Simulation summary

Calculations on rearranged OH-terminated amorphous InGaZnO4 with 5.2 OH/nm² replaced by F (simulation cell with a 1.16 nm² cross-section parallel to the surface) with HSE06//r2SCAN+rVV10 (remark: one patch of a glass that a learned potential made) yield a vacuum-level shift ΔE_vac from the unmodified surface, with the slab-interior potential as reference of 1.44 eV.